DFT results

Within PBE, In4Te2SeS [Cm, monoclinic] is found to have a volume of 31.1 Å³ per atom.
Within r2SCAN+D3(BJ), NbReS2Te2 [Pmn21, orthorhombic] (+1.2% biaxial strain in the (001) plane) is found to have a volume of 22.5 Å³ per atom.